Simulation summary

1. amorphous InGaZnO4 of low density (5.53 g/cm³), O atom (bonded to 3 In and 1 Zn; 2.61 Å from the defect) at an O vacancy (charge 0; the missing O was bonded to 2 In and 1 Ga; nearest metals In at 1.5 Å, Ga at 1.7 Å, In at 2.5 Å, Zn at 3.2 Å and In at 3.5 Å): r2SCAN (remark: such values missed their lab check; a learned potential made the glass; the sign means little, as η is near 1) ¹⁷O quadrupolar coupling constant C_Q 3.07 MHz, EFG asymmetry parameter η 0.90